First-principles data

[PBEsol+DMFT] Co21Ga2B6 [Fm-3m]: largest paramagnetic-state d-shell local moment at long times = 0.516 μ_B, largest instantaneous d-shell magnetic moment = 1.575 μ_B